DFT results

With r²SCAN+rVV10, we obtain for orthorhombic silicon monoselenide in No. 62 a bulk modulus of 30 GPa.
Calculations on the rhombohedral CsMo6Se7 (21-31) surface in No. 148 with r2SCAN yield a surface energy of 0.26 J/m².
With PBEsol+U, on the structure from r²SCAN+U, of the electrons alone, at long wavelengths, we obtain for Na5Mn3Sb2O10 in P1 a birefringence of 0.172 and a refractive index of 2.086.
Calculations on the orthorhombic CaNbO3 (111) surface in No. 62 with PBEsol yield a surface energy of 1.44 J/m².
With r2SCAN, we obtain for the (111) surface of Cu6MoO8 in Pm-3 an ionization potential of 5.22 eV.
With G₀W₀@r²SCAN (with r²SCAN's spin-orbit coupling added), we obtain for ZrCuSiAs-type LaZnAsO in P4/nmm a theoretical least direct gap by G0W0 with spin-orbit coupling of 1.51 eV and a theoretical excess of the least direct gap over the band gap by G0W0 with spin-orbit coupling of 0.00 eV.
Calculations on Mg5SeS4 in R-3m (temperature: 300) with HSE06 yield a lattice thermal conductivity in its best direction at 300 K by the Boltzmann equation in HSE06 of 6.24 W/(m K), a mean lattice thermal conductivity with one isotope of each element at 300 K by the Boltzmann equation in HSE06 of 5.83 W/(m K), a share of the heat-carrying phonons' scattering that is by four-phonon collisions at 300 K by the Boltzmann equation in HSE06 of 13.9 %, a free path beyond which half of the heat is carried at 300 K by the Boltzmann equation in HSE06 of 10.7 nm, a lattice thermal conductivity along a at 300 K by the Boltzmann equation in HSE06 of 6.24 W/(m K) and a lattice thermal conductivity along b at 300 K by the Boltzmann equation in HSE06 of 6.24 W/(m K).
With r2SCAN, we obtain for the hexagonal LiBa3Ir2O9 (10-10) surface in No. 194 a work function of 3.17 eV.